First-principles data

Crystal; Symmetry; Case; Method; Remark; Result
TiV2Ga4; I4/mmm, tetragonal; -; WC; -; electronic DOS in a window of about ±0.2 eV centered on the Fermi energy 0.409 states/eV per atom
Ti4FeZn; P4/mmm; -; vdW-DF-C09; -; cell volume per atom 15 Å^3/atom
RbKMgH4; I4mm, tetragonal; external pressure of 15 GPa; HSE06+BSE; -; "exciton binding energy (lowest direct state) 0.474 eV; refractive index at 589 nm including excitonic effects 2.048"
BaPb2O3; Immm; -; AM05; without LO-TO splitting; highest-frequency Γ mode without LO–TO splitting 313 cm⁻¹